{"compound": "clean CoSi2(111) terminated by a Si-Co-Si trilayer", "system": "reaction HfCl4 → HfCl3* + Cl*, 1.10 nm² cell", "method": "r²SCAN+rVV10", "remark": "an unconfirmed saddle", "Hf-Cl distance at the transition state (a bond that the reaction breaks) [Å]": 2.80, "lower bound on the transition state's imaginary frequency [cm-1]": 35}
{"compound": "bare β-Si3N4(0001)", "system": "reaction HfCl3* → HfCl2* + Cl* (further dissociation; following HfCl4 → HfCl3* + Cl*; the grafted Hf is bonded to three N of the surface), 1.50 nm² cell", "method": "r²SCAN+rVV10", "Hf-Cl distance at the transition state (a bond that the reaction breaks) [Å]": 3.54, "lower bound on the transition state's imaginary frequency [cm-1]": 58}